Formula & Symmetry & System & Functional & Remark & Result \\
\hline
gas-phase dissociative ionization e⁻ + ZnCpCl → ZnCp⁺ + Cl + 2 e⁻ & - & - & B2GP-PLYP-D3(BJ)//ωB97X-D3(BJ) & not checked against measurements & 0 K thermochemical limit for the reaction 11.83 eV \\
Mg_Cu substitutional defect in amorphous Cu$_{50}$Ta$_{50}$ & - & mean of the per-site values & PBEsol on r2SCAN geometries & the same calculation in r2SCAN missed its lab check; a learned potential made the glass; only 1 site gave a value; sites were chosen for an easy hop of the host's atom & ΔQ relative to Cu self-diffusion (ΔE$_{m}$ − E$_{b}$, vacancy mechanism, E$_{b}$ > 0 for attraction) -0.32 eV \\
amorphous HfO2 with 6.7 OH per nm² & - & reaction OH* + aniline → NHPh* + H2O, 1.19 nm² cell, gas at 10 Pa & transition-state theory on r2SCAN+rVV10 & not checked against measurements; one patch of a glass that a learned potential made & Arrhenius activation energy for desorption of the gaseous product at 250 °C 0.56 eV; log10 of the product desorption prefactor in s⁻¹ (250 °C) 16.3; base-10 logarithm of the product desorption rate constant in s⁻¹ at 250 °C 10.9 \\
reaction CoCp(CO)2(g) + 3 SiH2Cl2(g) → CoSi2(s) + SiCl2(g) + 5/2 C2H2(g) + 2 CO(g) + H2(g) + 4 HCl(g) & - & - & ωB97M(2) with measured sublimation enthalpies and rev-vdW-DF2's formation energy of the solid & the same calculation in ωB97M-V missed its lab check & reaction enthalpy at 298 K 10.52 eV \\
gaseous In(HCOO)(CH3)2 & - & - & ωB97X-D3(BJ) & - & electric dipole moment 1.46 D \\
trigonal NiMoP$_{8}$ & P$\bar{3}$1c & after r2SCAN structural relaxation & LAK + Boltzmann transport with a constant mean free path & not checked against measurements & transverse orbital magnetoresistance ratio averaged over three axes for field times mean free path of 100 T nm 8.2 %; transverse orbital magnetoresistance ratio averaged over three axes for field times mean free path of 1000 T nm 210 %; longitudinal orbital magnetoresistance Δρ/ρ at Bℓ = 100 T nm, averaged over three axes 4.8 %; longitudinal orbital magnetoresistance Δρ/ρ at Bℓ = 1000 T nm, averaged over three axes 58 % \\
pair of neutral P and Ta atoms in vacuum & - & most stable electronic state found, E = 0 for the dissociated atoms & scalar-relativistic MP2 & not checked against measurements; lacks spin-orbit coupling, which matters here & two-body interaction energy at 0.9 Å separation 190.8 eV; two-body interaction energy at 1 Å separation 120.1 eV; two-body interaction energy at 1.3 Å separation 30.01 eV; two-body interaction energy at 1.4 Å separation 18.43 eV; two-body interaction energy at 1.5 Å separation 9.894 eV; two-body interaction energy at 1.6 Å separation 3.961 eV \\
dried amorphous SiO$_{2}$ substrate with exposed, strained silicon sites and 1.4 × 10¹⁴ free OH groups per cm² & - & reacted WF6 (split into F5W (on O) and F (on Si)), areal coverage of 0.69 per square nanometer & r2SCAN on r2SCAN+rVV10 geometries & one small patch, and a learned potential made the glass; the surface is metastable, as it has a lower form; other products may be lower & adsorption-induced vacuum level shift ΔE$_{vac}$ (relative to the surface without adsorbate) 0.38 eV \\
Ca$_{3}$Ti$_{2}$O$_{7}$ in the Ruddlesden-Popper structure & - & (001) film at +2% biaxial strain, space group Cmc21, the ideal Ruddlesden-Popper cell's axes a ≤ b & DFT-LDA & not checked against measurements; the cell is polar, so this may be a frozen ferroelectric's response & ionic polarisation (point-charge model, formal valences) 21.0 μC/cm2 \\
clean RuAl(110) & - & S atom (in CH3S; bonded to C, and to 2 Ru of the surface) of reacted MeSH (split into CH3S (on Ru) and H (on Ru)), areal coverage of 1.00 per square nanometer & RPBE ΔSCF on r2SCAN+rVV10 geometries & not checked against measurements; other products may be lower & core-level S 2p3/2 binding-energy shift (relative to S bonded to H and C in gaseous MeSH, after adding the adsorbate-free surface's work function) -2.50 eV \\
one H substituting for O in amorphous In-Ga-Zn oxide (In:Ga:Zn = 1:3:6) & - & site mean & HSE06 + transition-state theory with r2SCAN prefactors & a learned potential made the glass; not checked against measurements & log10 of the rate in Hz at 100 °C for the lowest-barrier hop that takes H off a metal and into a hydroxyl, charge +1 -2.8; log10 of the rate in Hz at 250 °C for the lowest-barrier hop that takes H off a metal and into a hydroxyl, charge +1 1.7; log10 of the rate in Hz at 400 °C for the lowest-barrier hop that takes H off a metal and into a hydroxyl, charge +1 4.2 \\
indium zinc oxide (amorphous, 1 In per 1 Zn) & - & O atom (bonded to 3 In and 1 Zn; 2.43 Å from the defect) at an O vacancy holding two H (charge +2; as one H on metal and a hydroxyl; the missing O was bonded to 4 In; nearest metals In at 2.0 Å, In at 2.1 Å, In at 2.4 Å, In at 2.6 Å and In at 3.5 Å) & r2SCAN meta-GGA & such values missed their lab check; a learned potential made the glass & ¹⁷O C_Q 1.62 MHz; electric field gradient asymmetry parameter 0.69 \\